DFT results

r2SCAN gives N incorporated on the As sublattice in ordered InAs0.5Sb0.5 (P4/nmm, No. 129) (1 of 8 replaced) an electronic density of states near the Fermi level (within about 0.4 eV) of 0.329 states/eV per atom.
MS-B86bl gives a neutral Sc vacancy in Sc2MoAl3 (R-3m) (24-atom cell) an electronic density of states near the Fermi level (within about 0.4 eV) of 0.688 states/eV per atom.